formula & case & functional & remark & vertical level above valence band of Si (charge -1 to 0) [eV] & relaxation energy after the vertical transition (charge -1 to 0) [eV] & mass-weighted displacement ΔQ between the charge states (0/-1) [amu^½ Å] \\
\hline
three-coordinated Si defect (2 × Si, 1 × O neighbors) near the interface of Si(001) with SiO$_2$ & 1.3 Å into the Si from interface 1 & DFT-HSE06 & one site in one model; one charge is only metastable; this method failed its lab check & 0.73 & 0.49 & 2.7 \\